{"formula": "BeHgCd2S4", "sg": "R3m", "xc": "B3LYP", "calculated band gap [eV]": 1.9}
{"formula": "Ba4As2HBr", "sg": "R-3m", "xc": "r2SCAN+D4", "volume [Å³/atom]": 35}